Computed values

Q: What does DD-PBE0 on HSE06 geometries give for N on O's site in bixbyite In2O3 [Ia-3] (charge +3, spin 1, about C1 symmetry)?
A: The total indium spin population is 0.05 electrons, the total nitrogen spin population is 1.22 electrons and the total oxygen spin population is 0.73 electrons.